At the DFT (PBEsol) level, Ga7BAs8 in Pm, no. 6 shows an enthalpy of formation of -0.23 eV/atom.
According to PBEsol+D3(BJ), CdInGaS4 in P222, no. 16 has an enthalpy of formation of -0.82 eV/atom.
At the DFT (PBE) level, SnSi7 in Pm, no. 6 shows an enthalpy of formation of 0.07 eV/atom.
According to rev-vdW-DF2, PbGe3Te4 in Pm has an enthalpy of formation of -0.14 eV/atom.
According to DFT (PBE), WCrFe4 in P-3m1, no. 164 has an enthalpy of formation of 0.08 eV/atom.
According to DFT (PBE), ScZn2S3F in P-6m2, no. 187 (remark: doubtful: it includes the strain energy of another functional's geometry) has an enthalpy of formation of -1.38 eV/atom.
According to rev-vdW-DF2, Si3C2Ge in P3m1, no. 156 has an enthalpy of formation of 0.11 eV/atom.
At the DFT-LDA level, P2TaNbO8 in I-4m2 shows an enthalpy of formation of -2.30 eV/atom.
According to DFT (PBEsol), BVCSn in P3m1 (remark: doubtful: it includes the strain energy of another functional's geometry) has an enthalpy of formation of 0.24 eV/atom.
At the DFT (PBE) level, La2Sc2SnSi in I4mm (remark: doubtful: it includes the strain energy of another functional's geometry) shows an enthalpy of formation of -0.61 eV/atom.
According to DFT (PBE), In5AlSb6 in Cm has an enthalpy of formation of -0.13 eV/atom.
According to r2SCAN meta-GGA, HfTiN2 in C2 (remark: doubtful: it includes the strain energy of another functional's geometry) has an enthalpy of formation of -1.89 eV/atom.